Task: estimate the r²SCAN result for Ni_Cu in tetragonal spinel cupric chromite (substitution level 1/4) (remark: doubtful: the cells may differ in a second way, such as a distortion that only some of them made, so their differences needn't come from the stated change).
Answer: lattice parameter a 5.986 Å and unit-cell edge length c 7.952 Å

Task: estimate the r²SCAN result for Pb_Ga (12-fold site) in Sc3PdGa5 (P-62m, no. 189) (10% Pb doping).
Answer: lattice parameter a 6.756 Å, unit-cell edge length c 4.119 Å, average distance from the dopant site to its 12 nearest neighbors 3.006 Å and atomic volume change ΔΩ/Ω_0 3.748 %